DFT results

At the LC-ωPBE level, an O₂Si≡Si• centre near the SiO2/Si(110) interface (1.4 Å into the amorphous SiO2 from interface 1, total charge 0, reaction: Si• + HF → Si-F + H) (remark: one path at one site in one model; the released atom ends up bonded, not free; not checked against measurements) shows a reaction energy of -1.02 eV.
According to r²SCAN on r²SCAN+rVV10 geometries, In substituting for Al at the 180° domain wall on (10-10) in wurtzite AlN (zigzag-type IDB*, defect charge state 0, defect coverage of one per 93 Å² of wall) (remark: not checked against measurements) has a binding energy of the defect to the domain wall, positive for attraction of 0.008 eV and a defect energy offset between the two domains, magnitude of 0.000 eV.
According to binary-encounter-Bethe (BEB) theory on Hartree-Fock orbitals with an ωB97M-V threshold, gaseous Se(NH2)2 (name: diamidoselenium) (remark: not checked against measurements) has a total electron-impact ionization cross section Q_ion(10 eV) of 0.271 Å², a total electron-impact ionization cross section Q_ion(12 eV) of 0.844 Å², a total electron-impact ionization cross section Q_ion(15 eV) of 2.02 Å², a total electron-impact ionization cross section Q_ion(20 eV) of 3.89 Å², a total electron-impact ionization cross section Q_ion(30 eV) of 6.58 Å² and a total electron-impact ionization cross section Q_ion(50 eV) of 8.73 Å².
At the LAK on r²SCAN geometries level, a Zn atom (bonded to 4 O; 3.99 Å from the defect) at an O vacancy holding one H (charge +1; as H on metal; the missing O was bonded to 2 In and 1 Ga; nearest metals In at 2.1 Å, In at 2.2 Å, Ga at 2.9 Å, Zn at 3.8 Å and Zn at 4.1 Å) in a-InGaZnO4 at a low density of 5.53 g/cm³ (remark: such values missed their lab check; a learned potential made the glass) shows a nuclear quadrupole coupling constant C_Q of ⁶⁷Zn of -23.3 MHz.
At the ωB97M-V/SMD//B3LYP-D4 level, the aqueous wet-etch step in which two HF together break the Ge-Si bond of the SiGe model Ge(SiH3)(OH)2-SiH3 (adduct-free direct pathway, 1 M etchant as a preformed complex, 3 added explicit waters) (remark: this method missed its lab check; in ωB97M-V/SMD it lies below a neighboring minimum, so is no barrier from that side) shows a ΔG(TS2, 2 H transfers) vs. separated reactants at 25 °C of 143.7 kJ/mol.
At the ωB97M-V without VV10//ωB97X-D3(BJ) level, gaseous Sb(SiMe3) (name: (trimethylsilyl)antimony) shows a net dipole moment of 1.38 D.
According to B3LYP-D4/C-PCM, the third intermediate in the aqueous cleavage of the Zr-O bond of Zr(OH)3-OSi(OH)3 (a cluster model of a silicate of Zr) by H2O2 (keeping its O-O bond) (3 further explicit waters, etchant at 1 mol/L, a path on which the metal first binds the new group; at this point: with the bond whole and a new group other than water on the metal) has a zirconium–oxygen separation along the bond to the leaving group of 2.578 Å.
According to ωB97M-V//r²SCAN+rVV10, the reaction N-H* + Hf(NMe2)4 → N-Hf(NMe2)3* + HNMe2 (Hf(NMe2)4 = tetrakis(dimethylamido)hafnium) at a full inhibitor layer of butylamine (bound by BuNH2 → C4H11N*; 1.7 per nm²) on amorphous Si3N4 with 4.3 NH2 and 4.3 NH per nm² (1.16 nm² cell) (remark: not checked against measurements; its edge-sharing tetrahedra may be unusually reactive; one patch of a glass that a learned potential made; the reference layer relaxed to a lower form; the slab has a lower form) has a transition-state energy referenced to the reactants at infinite separation of -0.95 eV, an ETS − EIS, with the adsorbed state as initial state (IS) of 0.49 eV, a change in transition-state energy on inhibition, inhibited minus uninhibited, most favourable site on each surface of 0.03 eV, an energy of the adsorbed products relative to the separated reactants of -1.77 eV and an energy of the separated products relative to the separated reactants of -1.21 eV.
According to rev-vdW-DF2, rhombohedral nickel oxide (NiO) (R-3m) (remark: open d shells are described poorly without a U) has a maximum phonon frequency without LO-TO splitting of 446 1/cm, a ZPE of 0.052 eV per atom and a molar vibrational entropy at 298 K (per mole of formula units) of 42.6 J/(mol K).
At the r²SCAN+rVV10 level, the added Rh atom (originally bonded to 3 Rh) carrying 2 hfac on Rh(111) slab with an adatom (periodic surface cell, 1.55 nm² in area) (remark: crowded by its periodic images; its electronic state is in doubt; r2SCAN+rVV10's magnetism here may be an artefact) shows a Bader charge of the Rh atom of 0.92 e, a net Bader charge of all ligands of -2.59 e, an outward displacement of the Rh atom of 0.25 Å, a length of the shortest bond between Rh and a surface atom of 2.61 Å and a no. of Rh-surface bonds left of 2.
At the r²SCAN+rVV10 level, the reaction Mo(NtBu)2(NMe2)2 → Mo(NtBu)(NMe2)2* + NtBu* (Mo(NtBu)2(NMe2)2 = bis(tert-butylimido)bis(dimethylamido)molybdenum) on clean Cu(111) (1.48 nm² of surface per supercell) shows a Bader net atomic charge of the reacting Mo at the saddle point of 1.85 e and a Bader net atomic charge of the reacting N at the saddle point of -1.14 e.
According to r²SCAN+rVV10, an adsorbed aluminum cluster of 3 atoms on single-layer WS2 (adsorption only, no surface reaction) (remark: this method missed its lab check) has an energy of the heaped or upright form less the flat-lying form of 0.21 eV.
According to ωB97M(2)//PBE0-D3(BJ), the gas-phase reaction RuF6 + SiH4 → RuHF5 + SiH3F (remark: not checked against measurements; a species has a lower, rearranged form) has a reaction enthalpy change, ΔH_rxn (298 K) of -135.5 kJ/mol.
At the optB88-vdW//rev-vdW-DF2 level, Al(Me-amd)(C2H5)2 adsorbed on Al-terminated θ-CuAl2(001) (Me-amd: N,N'-dimethylacetamidinate) (remark: the same calculation in rev-vdW-DF2 missed its lab check) shows an adsorption energy (negative values indicate binding) of -1.95 eV and a formation energy referenced to solid Al and gas-phase CH4, NH3 and H2 of 3.87 eV.
At the HISS + transition-state theory with r²SCAN prefactors level, V_O containing one H in amorphous In_2Ga_1Zn_1O_x (mean value over the sites) (remark: a learned potential made the glass; not checked against measurements) shows a log10 hopping rate [s⁻¹], easiest (lowest-Ea) H hop among metals, charge +1, 100 °C of -11.6, a log10 hopping rate [s⁻¹], easiest (lowest-Ea) H hop among metals, charge +1, 250 °C of -4.5 and a log10 hopping rate [s⁻¹], easiest (lowest-Ea) H hop among metals, charge +1, 400 °C of -0.6.
At the RPBE//rev-vdW-DF2 level, AlH2Cl on Al/Sc-terminated Al3Sc(111) (remark: the same calculation in rev-vdW-DF2 missed its lab check on binding energies; some starts fell apart, so it may be short-lived) shows a ΔG_ads (harmonic approximation, 200 °C, 10 Pa) of 0.04 eV, a ΔG_ads (harmonic approximation, 300 °C, 10 Pa) of 0.29 eV and a ΔG_ads (harmonic approximation, 400 °C, 10 Pa) of 0.54 eV.
At the DFT (r2SCAN) level, an O atom (bonded to 3 In; to 4 In without the defect; 2.87 Å from the defect) at interstitial H (charge -1; as a hydroxyl; nearest metals In at 2.6 Å, In at 2.7 Å, In at 2.8 Å, In at 2.9 Å and In at 3.1 Å) in amorphous In-Ga oxide (In:Ga = 3:1) (remark: such values missed their lab check; a learned potential made the glass; it may ionize in a larger cell; metals trap two of the electrons, and in HSE06 such forms are almost never as stable as charge +1) shows an oxygen-17 quadrupolar coupling C_Q of 4.77 MHz and an EFG asymmetry parameter η of 0.29.
According to ωB97M-V//ωB97X-D3(BJ), gaseous Co(O)H⁻ (anion of: hydridooxocobalt) has a ground-state multiplicity of 4.
At the ωB97X-D3(BJ) level, the reactant complex of the gas-phase abstraction Ni(dmap)2 + H → Ni(CH3N(CH3)CH2CH(CH2)O)(dmap) + H2 (doublet; dmap: 1-dimethylamino-2-propoxide) shows a distance between the C and H atoms whose bond is broken in the reaction of 1.10 Å, a C-H Mayer bond order (bond broken by the reaction) of 0.95, a H–H distance (bond formed in the reaction) of 2.31 Å and a Mayer bond index for the H-H bond formed by the reaction of 0.00.
According to r²SCAN+rVV10, an F atom (bonded to Si of the surface) of reacted XeF2 (split into Xe (with no bond to the surface), F (on Si) and F (on Ge)) on (2×1)-reconstructed Si0.5Ge0.5(100) with each dimer atom capped by a single H (surface coverage 0.82 nm⁻²) (remark: one random arrangement of the alloy; other products may be lower) has a d(F–Si_surf) of 1.61 Å and a z coordinate relative to the highest non-hydrogen atom of the slab without adsorbate of 1.2 Å.
According to r²SCAN+rVV10, a freestanding (010)-oriented monoclinic HfO2 (P21/c) thin film with a thickness of 12 cation layers (no adsorbates) (remark: not checked against measurements) has an average cation Bader charge in cation layer 1 from the surface (averaged over both surfaces) of 2.61 e, an average cation Bader charge in cation layer 2 from the surface (averaged over both surfaces) of 2.64 e, an average cation Bader charge in cation layer 3 from the surface (averaged over both surfaces) of 2.65 e, an average cation Bader charge in cation layer 4 from the surface (averaged over both surfaces) of 2.65 e, an average cation Bader charge in cation layer 5 from the surface (averaged over both surfaces) of 2.65 e and an average cation Bader charge in cation layer 6 from the surface (averaged over both surfaces) of 2.65 e.
At the transition-state theory on r²SCAN+rVV10 level, HfI4 adsorbed on a full inhibitor layer of pyridine (bound by pyridine → pyridine*; 2.5 per nm²), less one molecule per cell, on clean Ru(0001) (cell footprint 1.57 nm², gas pressure set to 10 Pa) (remark: not checked against measurements; the inhibitors move aside, over an unknown barrier; with estimated vibrations) shows a log10 θ_mol,eq (fractional, non-reactive) at 250 °C of 0.0.
According to DFT (r2SCAN), P21/c HfO2 with 3.12% of the cations replaced by Ca, charge-balanced by O vacancies at 1.56% site concentration (epitaxially strained to the (111) plane of the polar phase at -1% biaxial strain, in its own lowest-energy orientation, single Hf31CaO63 SQS) (remark: not checked against measurements; the monoclinic phase is strongly distorted) has a mean strain-clamped static permittivity, electronic plus ionic of 22.2, an out-of-plane static dielectric constant at constant strain, long axis about 55° and twofold axis about 55° off the film normal, the normal lying in its acute angle of 19.9, an orientationally averaged ε∞ of 4.48, a smallest principal value of εr^S (static) of 15.0, an intermediate principal low-frequency dielectric constant at constant strain, ionic plus electronic of 21.3 and a maximum principal value of the clamped static dielectric tensor (constant strain) of 30.3.
According to ωB97M(2)//PBE0-D3(BJ), the gas-phase reaction Ca(OEt)2 → Ca(OH)(OEt) + C2H4 (remark: not checked against measurements) has an enthalpy of activation, ΔH‡, at T = 298 K for one step of 264.9 kJ/mol.